Simulation summary

compound  symmetry  theory  remark  result
La3HF2Cl6  Cm  r2SCAN+D3(BJ)  doubtful  hole mass (harmonic mean over directions) 4.298 m_e
ScInO3  Pna21  r2SCAN+D3(BJ)-ATM  doubtful  hole mass (harmonic mean over directions) 2.299 m_e
triclinic ScBr₂Cl  P1  r2SCAN  -  hole mass (harmonic mean over directions) 1.312 m_e
InGaBr6  C2  rVV10  -  hole mass (harmonic mean over directions) 1.485 m_e; shear modulus (Hill average) 8.79 GPa; Young's modulus (Hill average) 22.67 GPa; Poisson's ratio (Hill average) 0.290